Computed values

compound  system  functional  remark  initial-state chemical shift of the Ga 1s binding energy from its mean in the defect-free film [eV]  Ga 1s binding energy shift in the initial-state approximation, relative to the same atom without the defect [eV]
am-InGaZnO4  Ga atom (bonded to 4 O; 2.98 Å from the defect) at interstitial H (charge -1; as a hydroxyl; nearest metals Zn at 2.5 Å, Ga at 2.6 Å, Ga at 2.6 Å, Zn at 2.7 Å and In at 3.0 Å)  r²SCAN  not checked against measurements; a learned potential made the glass; it may ionize in a larger cell; metals trap two of the electrons, and in HSE06 such forms are almost never as stable as charge +1; includes a lasting rearrangement of the glass; without the cell's charged background, about 0.2 eV higher per unit of positive charge; with the core hole its sign may differ  -0.01  0.20